ωB97M-V//ωB97X-D3(BJ) run on gaseous SnH(C2H4), name: (ethylene)hydridotin (remark: not checked against measurements) finished: adiabatic ionization energy (AIE) = 6.56 eV
ωB97M-V//ωB97X-D3(BJ) run on gaseous Cu(OMe)2, name: dimethoxocopper (remark: not checked against measurements; a ground state's spin is unsure) finished: adiabatic ionization energy (AIE) = 8.70 eV
B2GP-PLYP-D3(BJ)//ωB97X-D3(BJ) run on gaseous ZnEtBr, name: bromo(ethyl)zinc (remark: not checked against measurements) finished: adiabatic ionization energy (AIE) = 9.36 eV, electron affinity (adiabatic) = 0.27 eV, vertical detachment energy of the anion = 1.27 eV
B2GP-PLYP-D3(BJ)//ωB97X-D3(BJ) run on gaseous CCl2I2, name: dichlorodiiodomethane (remark: not checked against measurements) finished: adiabatic ionisation energy to the rearranged cation = 9.12 eV, VEA = 1.02 eV, electron affinity (adiabatic) = 1.80 eV, vertical detachment energy of the anion = 2.64 eV
ωB97M-V//ωB97X-D3(BJ) run on gaseous GeH(NH3), name: amminehydridogermanium (remark: not checked against measurements) finished: adiabatic ionization energy (AIE) = 6.25 eV
B2GP-PLYP-D3(BJ)//ωB97X-D3(BJ) run on gaseous MoF6, name: molybdenum hexafluoride (remark: not checked against measurements) finished: adiabatic ionization energy (AIE) = 13.52 eV, VEA = 3.41 eV, electron affinity (adiabatic) = 3.99 eV, vertical detachment energy of the anion = 4.29 eV
ωB97M-V//ωB97X-D3(BJ) run on gaseous NbI3, name: niobium triiodide (remark: not checked against measurements) finished: adiabatic ionization energy (AIE) = 7.66 eV, electron affinity (adiabatic) = 2.70 eV
r2SCAN-D4//ωB97X-D3(BJ) run on gaseous Ga(CH2tBu)Cl2, name: dichloro(neopentyl)gallium (remark: not checked against measurements) finished: adiabatic ionization energy (AIE) = 9.17 eV, electron affinity (adiabatic) = 1.27 eV, vertical detachment energy of the anion = 2.37 eV
B2GP-PLYP-D3(BJ)//ωB97X-D3(BJ) run on gaseous CH3CHF, name: 1-fluoroethyl radical finished: adiabatic ionization energy (AIE) = 7.86 eV, electron affinity (adiabatic) = -0.03 eV
r2SCAN-D4//ωB97X-D3(BJ) run on gaseous MnMe(CO)4, name: tetracarbonyl(methyl)manganese (remark: not checked against measurements; a ground state's spin is unsure) finished: adiabatic ionization energy (AIE) = 8.69 eV
ωB97M-V//ωB97X-D3(BJ) run on gaseous NbCl4(AsH3), name: (arsine)tetrachloroniobium (remark: not checked against measurements) finished: adiabatic ionization energy (AIE) = 7.62 eV
r2SCAN-D4//ωB97X-D3(BJ) run on gaseous α-terpinene, name: 1-isopropyl-4-methyl-1,3-cyclohexadiene finished: adiabatic ionization energy (AIE) = 7.02 eV
r2SCAN-D4//ωB97X-D3(BJ) run on gaseous BMeF, name: fluoro(methyl)boron finished: adiabatic ionization energy (AIE) = 7.04 eV
PBE0-D3(BJ)//ωB97X-D3(BJ) run on gaseous Co(MeCp)(CO), name: carbonyl(methylcyclopentadienyl)cobalt (remark: a ground state's spin is unsure) finished: adiabatic ionization energy (AIE) = 7.11 eV
B2GP-PLYP-D3(BJ)//ωB97X-D3(BJ) run on gaseous InCl2(NHtBu), name: (tert-butylamido)dichloroindium (remark: not checked against measurements; the ion is at best metastable) finished: adiabatic ionization energy (AIE) = 8.36 eV
CCSD(T)//ωB97X-D3(BJ) run on gaseous CdCl2, name: cadmium dichloride (remark: not checked against measurements) finished: adiabatic ionization energy (AIE) = 11.36 eV, VEA = 0.61 eV, electron affinity (adiabatic) = 1.51 eV, vertical detachment energy of the anion = 2.64 eV
ωB97M-V//ωB97X-D3(BJ) run on gaseous SbH(SiMe3), name: hydrido(trimethylsilyl)antimony (remark: not checked against measurements) finished: adiabatic ionisation energy to the rearranged cation = 7.53 eV
PBE0-D3(BJ)//ωB97X-D3(BJ) run on gaseous NiCl2(OMe2), name: dichloro(dimethyl ether)nickel (remark: not checked against measurements; a ground state's spin is unsure) finished: adiabatic ionization energy (AIE) = 9.59 eV
r2SCAN-D4//ωB97X-D3(BJ) run on gaseous CoI(CO)2, name: dicarbonyliodocobalt (remark: not checked against measurements; a ground state's spin is unsure) finished: adiabatic ionization energy (AIE) = 8.70 eV
r2SCAN-D4//ωB97X-D3(BJ) run on gaseous ZnEt(iBu), name: ethyl(isobutyl)zinc (remark: not checked against measurements) finished: adiabatic ionization energy (AIE) = 7.70 eV
r2SCAN-D4//ωB97X-D3(BJ) run on gaseous AlH2(tBu), name: (tert-butyl)dihydridoaluminium finished: adiabatic ionization energy (AIE) = 7.78 eV
PBE0-D3(BJ)//ωB97X-D3(BJ) run on gaseous CuCl, name: copper monochloride (remark: not checked against measurements) finished: adiabatic ionization energy (AIE) = 9.95 eV, VEA = 1.36 eV, electron affinity (adiabatic) = 1.39 eV, vertical detachment energy of the anion = 1.53 eV
ωB97M-V//ωB97X-D3(BJ) run on gaseous Mo(C2H4)(CO)3, name: tricarbonyl(ethylene)molybdenum (remark: not checked against measurements; far from the other functionals) finished: adiabatic ionization energy (AIE) = 7.25 eV
r2SCAN-D4//ωB97X-D3(BJ) run on gaseous AlMeF2, name: difluoro(methyl)aluminium finished: adiabatic ionization energy (AIE) = 10.50 eV
r2SCAN-D4//ωB97X-D3(BJ) run on gaseous TaCl5(PH3), name: pentachloro(phosphine)tantalum (remark: not checked against measurements; DFT may falsely share the charge between the ion's pieces) finished: adiabatic IP (cation fragments into a weakly bound complex) = 9.14 eV
B2GP-PLYP-D3(BJ)//ωB97X-D3(BJ) run on gaseous FeI2(CO)4, name: tetracarbonyldiiodoiron (remark: not checked against measurements) finished: adiabatic ionisation energy to the rearranged cation = 8.17 eV, electron affinity (adiabatic) = 2.66 eV
ωB97M-V//ωB97X-D3(BJ) run on gaseous MoSCl4, name: tetrachlorosulfidomolybdenum (remark: not checked against measurements; unsure, as CCSD(T) disagrees) finished: adiabatic ionisation energy to the rearranged cation = 8.90 eV
PBE0-D3(BJ)//ωB97X-D3(BJ) run on gaseous InCl2(NEt2), name: dichloro(diethylamido)indium (remark: not checked against measurements; the ion is at best metastable) finished: adiabatic ionization energy (AIE) = 7.60 eV
PBE0-D3(BJ)//ωB97X-D3(BJ) run on gaseous WCl2(NH2), name: amidodichlorotungsten (remark: not checked against measurements; a ground state's spin is unsure) finished: adiabatic ionization energy (AIE) = 7.65 eV, electron affinity (adiabatic) = 0.88 eV, vertical detachment energy of the anion = 0.91 eV
r2SCAN-D4//ωB97X-D3(BJ) run on gaseous FeOCl, name: chlorooxoiron (remark: not checked against measurements; the double hybrid and the other functionals disagree; a ground state's spin is unsure) finished: adiabatic ionization energy (AIE) = 9.92 eV
ωB97M-V//ωB97X-D3(BJ) run on gaseous ReO2F2, name: difluorodioxorhenium (remark: not checked against measurements) finished: adiabatic ionization energy (AIE) = 9.46 eV, VEA = 2.22 eV, electron affinity (adiabatic) = 2.74 eV, vertical detachment energy of the anion = 3.65 eV
B2GP-PLYP-D3(BJ)//ωB97X-D3(BJ) run on gaseous Fe(CO)2, name: dicarbonyliron (remark: this method's mean absolute error is over its lab check's limit; spin-contaminated) finished: adiabatic ionization energy (AIE) = 6.83 eV